Calculated properties

H-covered 4H-SiC(000$\bar{1}$) with bilayer steps, apart from the reacting sites, reaction SiH3CH3(g) → SiH2CH3* + H* (dissociative adsorption; SiH2CH3 goes to the C atom and H to the Si atom) at an atom of a step's edge and a top atom bonded to it (bare Si and bare C), 2.62 nm² slab cell / r2SCAN+rVV10 / length of the new Si-C bond in the product: 1.87 Å / length of the new H-Si bond in the product: 1.50 Å
(110)-oriented silicon in which every top surface atom carries one H atom, etch step (*Si)(*SiH)2SiH + CF2(g) → (*Si)(*SiH)SiH-CF2-*SiH (CF2 inserting into the Si-Si chain bond), periodic slab with a lateral area of 1.25 nm² / r2SCAN+rVV10 / length of the new Si-C bond in the product (shorter of two): 1.91 Å / length of the new Si-C bond in the product (longer of two): 1.92 Å